Simulation summary

We ran rev-vdW-DF2 on solid Zn(hmds)2 (molecular crystal, space group P21/c, 4 formula units per primitive cell) (remark: this method missed its lab check on differences between like compounds; this functional's sublimation energies depend on the pseudopotentials) and found that its static sublimation energy (no vibrations) is 116.8 kJ/mol, its sublimation enthalpy at 298 K is 112.3 kJ/mol, its energy to separate the crystal into unrelaxed molecules is 121.9 kJ/mol and its energy change of a free molecule on relaxing from its shape in the crystal is -5.2 kJ/mol. When Ti(C₁₀H₁₉BN)Cl₃(cr) (molecular crystal, space group P21/c, 4 formula units per primitive cell) is calculated with r2SCAN+rVV10//rev-vdW-DF2 (remark: the same calculation in rev-vdW-DF2 missed its lab check on differences between like compounds), the static sublimation energy (no vibrations) is 120.4 kJ/mol and the sublimation enthalpy at 298 K (estimated as the static energy minus 2RT) is 115.4 kJ/mol. We ran r2SCAN+rVV10//rev-vdW-DF2 on the sublimation 1/3 Ga3(C6H14Sb)3(Me)6(s) → GaC8H20Sb(g) (C6H14Sb has SMILES C[CH](C)[Sb-][CH](C)C) (molecular crystal, space group P21/c, 4 formula units per primitive cell) (remark: the same calculation in rev-vdW-DF2 missed its lab check on differences between like compounds) and found that its static sublimation energy (no vibrations) is 150.9 kJ/mol and its sublimation enthalpy at 298 K (estimated as the static energy minus 2RT) is 146.0 kJ/mol. We ran r2SCAN+rVV10//rev-vdW-DF2 on the process 1/2 Mo₂Cl₁₀ (solid) → MoCl₅ (gas) (molecular crystal, space group Pnma, 4 formula units per primitive cell) (remark: the same calculation in rev-vdW-DF2 missed its lab check on differences between like compounds; the crystal's electronic state is unsure) and found that its static sublimation energy (no vibrations) is 97.8 kJ/mol and its sublimation enthalpy at 298 K is 93.0 kJ/mol. When the sublimation BiI3(s) → BiI3(g) (layered structure, space group R-3, 2 formula units per primitive cell) is calculated with r2SCAN-D4//rev-vdW-DF2 (remark: the same calculation in rev-vdW-DF2 missed its lab check on differences between like compounds), the static sublimation energy (no vibrations) is 136.4 kJ/mol, the sublimation enthalpy at 298 K is 131.5 kJ/mol and the D4 dispersion part of the static sublimation energy is 41.3 kJ/mol. We ran PBE0-D4//rev-vdW-DF2 on solid Si3O2Cl8 (SMILES Cl[Si](Cl)(Cl)O[Si](Cl)(Cl)O[Si](Cl)(Cl)Cl) (molecular crystal, space group Pnma, 4 formula units per primitive cell) (remark: the same calculation in rev-vdW-DF2 missed its lab check on differences between like compounds) and found that its static sublimation energy (no vibrations) is 102.8 kJ/mol, its sublimation enthalpy at 298 K is 97.9 kJ/mol and its D4 dispersion part of the static sublimation energy is 116.2 kJ/mol. When solid Ba(C5Me5)2(C4H13N3) (C4H13N3 has SMILES NCCNCCN) (molecular crystal, space group C2/c, 4 formula units per primitive cell, an ordered model of a disordered crystal) is calculated with rev-vdW-DF2 (remark: this method missed its lab check on differences between like compounds; this functional's sublimation energies depend on the pseudopotentials), the static sublimation energy (no vibrations) is 174.1 kJ/mol, the sublimation enthalpy at 298 K (estimated as the static energy minus 2RT) is 169.1 kJ/mol, the energy to separate the crystal into unrelaxed molecules is 195.6 kJ/mol and the energy change of a free molecule on relaxing from its shape in the crystal is -21.5 kJ/mol. When solid Cu(C7H10)(C5F7O2) (C7H10 has SMILES C=C(C)C#CCC, C5F7O2 has SMILES O=C(C(F)=C([O-])C(F)(F)F)C(F)(F)F) (molecular crystal, space group P21/c, 4 formula units per primitive cell) is calculated with r2SCAN-D4//rev-vdW-DF2 (remark: the same calculation in rev-vdW-DF2 missed its lab check on differences between like compounds), the static sublimation energy (no vibrations) is 110.0 kJ/mol, the sublimation enthalpy at 298 K is 105.0 kJ/mol and the D4 dispersion part of the static sublimation energy is 63.3 kJ/mol. When the sublimation 1/2 Cu2(C10H21N2)2(s) → CuC10H21N2(g) (C10H21N2 has SMILES CCC(C)N=C(C)[N-]C(C)CC) (molecular crystal, space group C2/c, 2 formula units per primitive cell, an ordered model of a disordered crystal) is calculated with rev-vdW-DF2 (remark: this method missed its lab check on differences between like compounds; the crystal's structure is less sure, from a coarse mesh; this functional's sublimation energies depend on the pseudopotentials), the static sublimation energy (no vibrations) is 286.5 kJ/mol and the sublimation enthalpy at 298 K is 280.9 kJ/mol. When the phase change HfI₄ (solid) → HfI₄ (gas) (chain structure, space group C2/c, 4 formula units per primitive cell) is calculated with PBE0-D4//rev-vdW-DF2 (remark: the same calculation in rev-vdW-DF2 missed its lab check on differences between like compounds), the static sublimation energy (no vibrations) is 128.5 kJ/mol, the sublimation enthalpy at 298 K is 123.7 kJ/mol and the D4 dispersion part of the static sublimation energy is 113.2 kJ/mol. When solid W(C5H12N2S)(CO)5 (C5H12N2S has SMILES CN(C)C(=S)N(C)C) (molecular crystal, space group P21/c, 4 formula units per primitive cell) is calculated with r2SCAN+rVV10//rev-vdW-DF2 (remark: the same calculation in rev-vdW-DF2 missed its lab check on differences between like compounds), the static sublimation energy (no vibrations) is 144.2 kJ/mol and the sublimation enthalpy at 298 K is 138.7 kJ/mol. We ran rev-vdW-DF2 on Mn(CO)₅Br(cr) (molecular crystal, space group Pnma, 4 formula units per primitive cell) (remark: this method missed its lab check on differences between like compounds; this functional's sublimation energies depend on the pseudopotentials) and found that its static sublimation energy (no vibrations) is 78.6 kJ/mol, its sublimation enthalpy at 298 K is 73.9 kJ/mol, its energy to separate the crystal into unrelaxed molecules is 80.7 kJ/mol and its energy change of a free molecule on relaxing from its shape in the crystal is -2.1 kJ/mol. When solid Ta(C19H33N3)(NMe2)3 (C19H33N3 has SMILES C1CCC(N=C([N-]C2CCCCC2)[N-]C2CCCCC2)CC1) (molecular crystal, space group P-1, 2 formula units per primitive cell) is calculated with r2SCAN+rVV10//rev-vdW-DF2 (remark: the same calculation in rev-vdW-DF2 missed its lab check on differences between like compounds), the static sublimation energy (no vibrations) is 172.8 kJ/mol and the sublimation enthalpy at 298 K (estimated as the static energy minus 2RT) is 167.9 kJ/mol. We ran r2SCAN-D4//rev-vdW-DF2 on solid Al(C12H28NSi2)2(Me) (C12H28NSi2 has SMILES CC(C)(C)C(=C[Si](C)(C)C)[N-][Si](C)(C)C) (molecular crystal, space group P21/c, 4 formula units per primitive cell) (remark: the same calculation in rev-vdW-DF2 missed its lab check on differences between like compounds) and found that its static sublimation energy (no vibrations) is 125.5 kJ/mol, its sublimation enthalpy at 298 K (estimated as the static energy minus 2RT) is 120.5 kJ/mol and its D4 dispersion part of the static sublimation energy is 98.1 kJ/mol. We ran rev-vdW-DF2 on solid Zn(tmeda)(C3H9SiTe)2 (C3H9SiTe has SMILES C[Si](C)(C)[Te-]) (molecular crystal, space group P21/c, 4 formula units per primitive cell, an ordered model of a disordered crystal) (remark: this method missed its lab check on differences between like compounds; this functional's sublimation energies depend on the pseudopotentials) and found that its static sublimation energy (no vibrations) is 141.6 kJ/mol, its sublimation enthalpy at 298 K (estimated as the static energy minus 2RT) is 136.6 kJ/mol, its energy to separate the crystal into unrelaxed molecules is 147.2 kJ/mol and its energy change of a free molecule on relaxing from its shape in the crystal is -5.7 kJ/mol. We ran PBE0-D4//rev-vdW-DF2 on solid Al(C8H19N2)Cl2 (C8H19N2 has SMILES CN(C)CC[N-]C(C)(C)C) (molecular crystal, space group P21, 2 formula units per primitive cell) (remark: the same calculation in rev-vdW-DF2 missed its lab check on differences between like compounds) and found that its static sublimation energy (no vibrations) is 101.9 kJ/mol, its sublimation enthalpy at 298 K (estimated as the static energy minus 2RT) is 96.9 kJ/mol and its D4 dispersion part of the static sublimation energy is 88.9 kJ/mol. We ran PBE0-D4//rev-vdW-DF2 on solid Rh(C6H8)(C5H4Me) (C6H8 has SMILES C1=CCCC=C1) (molecular crystal, space group P21/c, 4 formula units per primitive cell, hypothetical packing copied from the Ir analogue) (remark: the same calculation in rev-vdW-DF2 missed its lab check on differences between like compounds) and found that its static sublimation energy (no vibrations) is 92.0 kJ/mol, its sublimation enthalpy at 298 K (estimated as the static energy minus 2RT) is 87.0 kJ/mol and its D4 dispersion part of the static sublimation energy is 101.8 kJ/mol. When the sublimation Ga2(tBu)4(CH5N2)2(s) → Ga2(tBu)4(CH5N2)2(g) (CH5N2 has SMILES CN[NH-]) (molecular crystal, space group P21/c, 4 formula units per primitive cell) is calculated with PBE0-D4//rev-vdW-DF2 (remark: the same calculation in rev-vdW-DF2 missed its lab check on differences between like compounds), the static sublimation energy (no vibrations) is 118.0 kJ/mol, the sublimation enthalpy at 298 K (estimated as the static energy minus 2RT) is 113.0 kJ/mol and the D4 dispersion part of the static sublimation energy is 133.4 kJ/mol. When the sublimation 1/2 Al2(dmae)2Cl4(s) → AlC4Cl2H10NO(g) (molecular crystal, space group P21/c, 2 formula units per primitive cell, hypothetical packing copied from the Ga analogue) is calculated with r2SCAN+rVV10//rev-vdW-DF2 (remark: the same calculation in rev-vdW-DF2 missed its lab check on differences between like compounds), the static sublimation energy (no vibrations) is 180.5 kJ/mol and the sublimation enthalpy at 298 K is 173.8 kJ/mol. We ran r2SCAN-D4//rev-vdW-DF2 on solid In(dmap)2Cl (molecular crystal, space group P-1, 2 formula units per primitive cell, hypothetical packing copied from the Ga analogue) (remark: the same calculation in rev-vdW-DF2 missed its lab check on differences between like compounds) and found that its static sublimation energy (no vibrations) is 104.1 kJ/mol, its sublimation enthalpy at 298 K (estimated as the static energy minus 2RT) is 99.1 kJ/mol and its D4 dispersion part of the static sublimation energy is 61.3 kJ/mol. We ran r2SCAN-D4//rev-vdW-DF2 on solid Mo(C8H10)(CO)3 (C8H10 has SMILES Cc1cccc(C)c1) (molecular crystal, space group P21/m, 2 formula units per primitive cell, hypothetical packing copied from the Cr analogue) (remark: the same calculation in rev-vdW-DF2 missed its lab check on differences between like compounds) and found that its static sublimation energy (no vibrations) is 105.3 kJ/mol, its sublimation enthalpy at 298 K is 99.3 kJ/mol and its D4 dispersion part of the static sublimation energy is 52.8 kJ/mol. We ran PBE0-D4//rev-vdW-DF2 on the sublimation 1/2 Zn2(C10H12NO)2(Et)2(s) → ZnC12H17NO(g) (C10H12NO has SMILES CC(C)N=c1cccccc1[O-]) (molecular crystal, space group P-1, 1 formula unit per primitive cell) (remark: the same calculation in rev-vdW-DF2 missed its lab check on differences between like compounds) and found that its static sublimation energy (no vibrations) is 114.6 kJ/mol and its sublimation enthalpy at 298 K (estimated as the static energy minus 2RT) is 109.6 kJ/mol. When solid Hf(C6H6NO)2(NMe2)2 (C6H6NO has SMILES Cc1cccc([O-])n1) (molecular crystal, space group P-1, 2 formula units per primitive cell, hypothetical packing copied from the Ti analogue) is calculated with PBE0-D4//rev-vdW-DF2 (remark: the same calculation in rev-vdW-DF2 missed its lab check on differences between like compounds), the static sublimation energy (no vibrations) is 116.0 kJ/mol, the sublimation enthalpy at 298 K (estimated as the static energy minus 2RT) is 111.0 kJ/mol and the D4 dispersion part of the static sublimation energy is 129.5 kJ/mol. When solid Co(C6H12N3S2)3 (C6H12N3S2 has SMILES CN(C)C(=S)N=C([S-])N(C)C) (molecular crystal, space group Pca21, 4 formula units per primitive cell) is calculated with r2SCAN-D4//rev-vdW-DF2 (remark: the same calculation in rev-vdW-DF2 missed its lab check on differences between like compounds), the static sublimation energy (no vibrations) is 219.0 kJ/mol, the sublimation enthalpy at 298 K is 211.9 kJ/mol and the D4 dispersion part of the static sublimation energy is 126.0 kJ/mol.